| crystal | case | theory | remark | Eckart tunneling factor at the highest transition state (100 °C) | Eckart tunneling factor at the highest transition state (200 °C) | Eckart tunneling factor at the highest transition state (300 °C) | Eckart tunneling factor at the highest transition state (400 °C) |
|---|---|---|---|---|---|---|---|
| gas-phase protolysis Ti(N(CH3)2)2Cl2 + HCl → Ti(N(CH3)2)Cl3 + HN(CH3)2 | - | ωB97M-V//ωB97X-D3(BJ) | - | 1 | 1 | 1 | 1 |
| reaction of SiI2(CH3)2 with HI to form SiI3CH3 and CH4 in the gas phase | - | ωB97M-V//ωB97X-D3(BJ) | - | 1.1 | 1 | 1 | 1 |
| reaction of TaH2(CH3O)3 with H2 to form TaH3(CH3O)2 and CH3OH in the gas phase | - | ωB97M-V//ωB97X-D3(BJ) | - | 1 | 1 | 1 | 1 |
| the gas-phase reaction Hf(MeCp)2(CH3)2 + cyclo[NHSiH2NHSiH2] → Hf(NHSiH2NHSiH2(cyclo[C(CH3)CHCHCHCH]))(MeCp)(CH3)2 | second reactant: a molecular model of a silazane ring of two Si; surface modeled: silicon nitride | ωB97M-V//ωB97X-D3(BJ) | - | 1 | 1 | 1 | 1 |
| exchange reaction Ti(CH3)Cl3(g) + SiH(CH3)3(g) → TiHCl3(g) + Si(CH3)4(g) | - | ωB97M-V//ωB97X-D3(BJ) | - | 1 | 1 | 1 | 1 |
| gas-phase reaction MoH2Cp2 + Si(NH2)(OSiH3)3 → MoH2(NH2)Cp + Si(OSiH3)3(cyclo[CHCHCHCHCH]) | second reactant: a molecular model of an amino group on oxide; surface modeled: silicon oxynitride | ωB97M-V//ωB97X-D3(BJ) | another of the model's groups binds in the highest saddle, which may lie too low | 1 | 1 | 1 | 1 |